First-principles data

K2NaLiSe2 (P-4m2, tetragonal)
functional: HSE06
calculated band gap: 3.3 eV

CuAlSTe (Cc, monoclinic)
functional: GW (G₀W₀@r2SCAN)
calculated band gap: 2.2 eV

InAl2NAs2 (P3m1, trigonal), (0001)-plane biaxial strain: -1.5%
functional: r2SCANh
remark: doubtful: the k-mesh, or the interpolation on it, may be too coarse
calculated band gap: 0.2 eV

NaCuInGaTe4 (I-4, tetragonal), at the lattice parameters of AgCuInGaTe4
functional: HSE06
calculated band gap: 1.6 eV

Cu2NiIn (P4/mmm, tetragonal)
functional: LDA (VWN)
calculated band gap: 0.0 eV

Co6Zn3Si2Ge (Cmmm, orthorhombic)
functional: HISS
calculated band gap: 0.0 eV

Sr2BiSbO6 (R-3, rhombohedral), pressurized to 2 GPa
functional: PBEsol
calculated band gap: 2.3 eV

B2PAs (P-4m2, tetragonal), pressurized to 4 GPa
functional: DD-RSH-CAM
calculated band gap: 1.8 eV

AlB2-type yttrium diboride (P6/mmm, hexagonal)
functional: HISS
calculated band gap: 0.0 eV
measured: band gap 0 eV (metallic, no gap)

cubic perovskite strontium metasilicate, [110] axis strained uniaxially by +1.5%
functional: HSE06
calculated band gap: 4.5 eV

AuAg2Zn (P4/mmm), on the lattice of AuCu2Zn
functional: optB88-vdW
calculated band gap: 0.0 eV

Sn3Pb5 (P-43m, cubic)
functional: HSE06
calculated band gap: 0.0 eV